rock-salt AgCl (Fm-3m) (+0.75% uniaxial strain along [110]) was studied in rSCAN (remark: doubtful), where its hole effective mass m_h* harmonically averaged over directions equals 0.668 m0.